Computed values

| Compound | Space group | Case | Functional | Result |
|---|---|---|---|---|
| HfAlC2 (hafnium aluminum carbide) | P4/mmm | [001] axis strained uniaxially by -1.2% | r2SCAN | lowest optical phonon frequency at Γ (imaginary shown as negative) 195.1 cm^-1 |
| HgSb2Se2Cl2 | C2/m | +2.4% equibiaxial strain in (001), other strain components zero | GW (G₀W₀@PBE) | theoretical band gap 1.6 eV |